First-principles data

* (100) orthorhombic Rb2PbO3 surface (space group Cmc2_1): r²SCAN+rVV10 surface energy per unit area 0.5 J/m^2